Computed values

Within r2SCAN+rVV10, H-capped 4H-SiC(0001̄) with 3.1 H per nm² swapped for Br (one H on every top C before exchange) (0.98 nm² cell) (remark: from a provisional projection; on the hexagonally stacked one of this polytype's two terraces) is found to have a mean Br-C ICOHP for added Br bonded to 1 C of -5.77 eV and a mean Br-C bond order (ICOBI) for added Br bonded to 1 C of 0.91.